Computed values

[hybrid DFT (HSE06)] FeMg₂YbH₈ in P3̄m1: computed band gap = 1.80 eV
[DFT (r2SCAN)] DyMoC2 in Pnma: C11 = 364 GPa, C12 = 142 GPa, C13 = 140 GPa, C22 = 301 GPa, C23 = 152 GPa, C33 = 359 GPa
[DFT (r2SCAN)] Pd2CuGa6 in P-3m1: plasma energy ħω_p = 7.24 eV, √⟨v_F²⟩ = 10.6 ×10⁵ m/s, product of electrical resistivity ρ and carrier mean free path λ = 10.3 ×10⁻¹⁶ Ω m², min. plasma freq. = 5.91 eV, highest plasma frequency ω_p in any direction = 7.82 eV, electrical resistivity times electron mean free path (ρ·λ) for transport along the best axis = 9.02 ×10⁻¹⁶ Ω m²
[DFT (r2SCAN)] Ru₅TaSc₄ in P4/mmm, 99Ru Mössbauer effect: average isomer shift relative to Ru metal = -0.09 mm/s
[DFT (r2SCAN)] Ti₂MnMg₂S₆ in C2/m: C11 = 149 GPa, C12 = 38.9 GPa, C13 = 44.0 GPa, C22 = 125 GPa, C23 = 40.7 GPa, C33 = 137 GPa
[DFT (r2SCAN)] AuMg₃Ca in P2₁/m: energy width ΔE of the hyperbolic window = 0.00 eV, mean ε2 over 800–2500 nm (interband only, no Drude term) = 47
[DFT (r2SCAN)] CuGe₁₂Si₁₆P₃ in P1: minimum Cu–P interatomic distance = 2.22 Å, minimum Cu–Si interatomic distance = 2.27 Å, minimum Si–P interatomic distance = 2.29 Å, nearest-neighbour P–P distance = 2.30 Å, minimum Cu–Ge interatomic distance = 2.33 Å, nearest-neighbour Si–Si distance = 2.33 Å
[DFT (r2SCAN)] Mg₂Sc₃ in P4/mmm: density of states at the Fermi level = 0.90 per eV per atom
[DFT (r2SCAN)] InSc₂C in R3̄m: mean ε2 over 800–2500 nm (interband only, no Drude term) = 23
[r2SCAN+rVV10] YLaSe₃ in Pmmn: 5d-projected electron count per La site in the occupied bands = 1.7, 4f-projected electron count per La site in the occupied bands = 0.2, La 4f-band center vs. VBM (occupied states) = -1.52 eV, 4d-projected electron count per Y site in the occupied bands = 1.8, 4p-projected electron count per Se site in the occupied bands = 4.7, Se 4p-band center vs. VBM (occupied states) = -2.25 eV
[DFT (r2SCAN)] Ir₆ScY₅ in Cmmm: ρλ along the worst axis = 22.1 ×10⁻¹⁶ Ω m²
[r2SCAN with spin–orbit coupling] C₂H₈N₆O₂ in Pna2₁: valence-band spin splitting Δ_v = 0.00 meV, CB spin splitting = 0.00 meV
[hybrid DFT (HSE06)] Zr₂La₂O₅Te₂ in I4/mmm: computed band gap = 1.73 eV
[DFT (r2SCAN)] Cu₉La₂Ca in R3̄m: reflectance at 450 nm = 57 %, reflectance at 550 nm = 63 %, reflectance at 633 nm = 68 %, reflectance at 650 nm = 69 %
[r2SCAN+rVV10 shifted to the HSE06 gap] SnCaI₄ in C2/m: n_∞ = 2.29, high-frequency relative permittivity = 5.25, real refractive index (589 nm) = 2.46, optical birefringence (λ → ∞) = 0.065, double refraction for 589 nm light = 0.095, Abbe value = 9.4
[DFT (r2SCAN)] Ru₆ZrYB₄ in Pmmm, 99Ru Mössbauer effect: average isomer shift relative to Ru metal = -0.16 mm/s